At the WC level, a (10-11)-oriented surface of Cu4Al (R-3m, rhombohedral) (slab thickness = 9.2 Å) (remark: doubtful: it includes the strain energy of another functional's geometry) shows a surface energy of 1.4 J/m2. According to EAM (force field), the (001) surface of AgCu (P4/nmm) (7.2 Å film) has a surface energy of 0.9 J/m2. As measured, SiO2 (amorphous) has a mean surface energy of 0.259 J/m² (296 K, surface enthalpy, dried precipitated silica gel, heat of solution calorimetry). At the PBE level, the (001) surface of stishovite (SiO2) (P42/mnm) (4.0 Å film) shows a surface energy of 2.8 J/m2. According to SevenNet-l3i5 (machine-learned potential), a (10-10)-oriented surface of hafnium mononitride (P63/mmc, hexagonal) (slab thickness = 8.1 Å) has a surface energy of 1.9 J/m2. According to PET-MAD-S 1.6 (machine-learned potential), a (1 1 0)-oriented surface of ScInN2 (P4/mmm, tetragonal) (slab thickness = 4.6 Å) has a surface energy of 1.1 J/m2. According to PBEsol, a (1 0 0)-oriented surface of TaNb (P21/m, monoclinic) (slab thickness = 11.2 Å) has a surface energy of 2.8 J/m2. At the CHGNet 0.3.0 (machine-learned potential) level, a (1 1 0)-oriented surface of L21 MnRh2Ge (slab thickness = 8.5 Å) shows a surface energy of 0.8 J/m2. According to PBE, a (1 0 0)-oriented surface of PdNiB (Pmn21, orthorhombic) (slab thickness = 4.6 Å) has a surface energy of 2.0 J/m2. According to r2SCAN, the (010) surface of PtNiGeSi (P21/m) (3.6 Å film) has a surface energy of 1.1 J/m2. At the PBE level, a (11-20)-oriented surface of LiPt (P-6m2, hexagonal) (slab thickness = 5.5 Å) shows a surface energy of 1.5 J/m2. According to PET-OMat-S (machine-learned potential), the (11-20) surface of AgInTe2 (R3m) (7.0 Å film) has a surface energy of 0.2 J/m2. At the MACE-MPA-0 (machine-learned potential) level, a (11-20)-oriented surface of Be3CdS2Te2 (R3m, rhombohedral) (slab thickness = 3.9 Å) shows a surface energy of 0.2 J/m2. According to PET-MAD-S 1.6 (machine-learned potential), a (0 1 0)-oriented surface of Nb2SC (Imm2, orthorhombic) (slab thickness = 9.5 Å) has a surface energy of 2.4 J/m2. At the PBE+D4 level, a (1 0 0)-oriented surface of calcium pernitride (I4/mmm, tetragonal) (slab thickness = 7.1 Å) (remark: doubtful: it includes the strain energy of another functional's geometry) shows a surface energy of 0.7 J/m2. According to PBE, a (0 1 0)-oriented surface of CdZn2Se3 (Imm2, orthorhombic) (slab thickness = 18.7 Å) has a surface energy of 0.3 J/m2. At the vdW-DF2 level, a (11-20)-oriented surface of KCaCO3F (P-6m2, hexagonal) (slab thickness = 5.2 Å) (remark: doubtful: it includes the strain energy of another functional's geometry) shows a surface energy of 0.6 J/m2. When TiC (Fm-3m) is measured, the mean surface energy is 1.19 J/m² (polycrystal). According to SCAN, a (0 0 1)-oriented surface of B1 titanium monocarbide (slab thickness = 12.9 Å) (remark: doubtful: it includes the strain energy of another functional's geometry) has a surface energy of 1.8 J/m2. At the PBE level, a (0 1 0)-oriented surface of Zn4S3Se (Cm, monoclinic) (slab thickness = 7.8 Å) shows a surface energy of 0.4 J/m2. According to PBE, a (1 0 0)-oriented surface of aluminium antimonide (I-4m2, tetragonal) (slab thickness = 5.5 Å) has a surface energy of 0.2 J/m2. At the PET-OMat-S (machine-learned potential) level, the (010) surface of HfPtSi2 (Pmn21) (22.8 Å film) shows a surface energy of 1.6 J/m2. According to PBEsol, a (11-20)-oriented surface of copper indium oxide (R3m, rhombohedral) (slab thickness = 5.2 Å) (remark: doubtful: it includes the strain energy of another functional's geometry) has a surface energy of 0.8 J/m2. Experiment gives Cu (Fm-3m) a mean surface energy of 1.75 J/m² (in ultra high vacuum or helium). According to PBEsol+D3, a (1 1 1)-oriented surface of copper (Fm-3m, cubic) (slab thickness = 8.4 Å) (remark: doubtful: it includes the strain energy of another functional's geometry) has a surface energy of 2.5 J/m2. At the PBEsol level, a (0 0 1)-oriented surface of Zn2Al3 (C2/m, monoclinic) (slab thickness = 6.0 Å) shows a surface energy of 1.1 J/m2. At the LDA level, a (1 0 0)-oriented surface of Sc4InN5 (C2/m, monoclinic) (slab thickness = 18.4 Å) (remark: doubtful: it includes the strain energy of another functional's geometry) shows a surface energy of 3.6 J/m2. According to SevenNet-l3i5 (machine-learned potential), a (1 0 0)-oriented surface of VNbO4 (Imm2, orthorhombic) (slab thickness = 7.9 Å) has a surface energy of 0.4 J/m2. Experiment gives TiO2 (rutile, P42/mnm) a mean surface energy of 2.2 J/m² (calorimetry). According to RPBE, a (0 1 0)-oriented surface of titania (Pnma, orthorhombic) (slab thickness = 5.7 Å) (remark: doubtful: it includes the strain energy of another functional's geometry) has a surface energy of 0.1 J/m2. According to LDA, a (1 1 0)-oriented surface of argutite (germanium oxide) (slab thickness = 9.5 Å) (remark: doubtful: it includes the strain energy of another functional's geometry) has a surface energy of 1.3 J/m2. According to MACE-MPA-0 (machine-learned potential), a (0 0 1)-oriented surface of rock salt thorium nitride (Fm-3m, cubic) (slab thickness = 10.2 Å) has a surface energy of 1.0 J/m2. According to PBEsol, a (1 0 0)-oriented surface of GeSi2C2Sn (I-4m2, tetragonal) (slab thickness = 3.5 Å) has a surface energy of 0.9 J/m2. At the SevenNet-0 (machine-learned potential) level, a (0 0 1)-oriented surface of FeAs4 (C2/c, monoclinic) (slab thickness = 8.9 Å) shows a surface energy of 0.7 J/m2. At the PBE level, a (0 1 0)-oriented surface of In2GaSb3 (Imm2, orthorhombic) (slab thickness = 6.8 Å) (remark: doubtful: it includes the strain energy of another functional's geometry) shows a surface energy of 0.4 J/m2. Measurements on the (001) surface of NaBr (Fm-3m) find a surface energy of 0.178 J/m² ((001) face, extrapolated to 0 K, cleavage or contact angle). At the PBE level, a (0 0 1)-oriented surface of rock salt sodium bromide (slab thickness = 15.1 Å) shows a surface energy of 0.1 J/m2.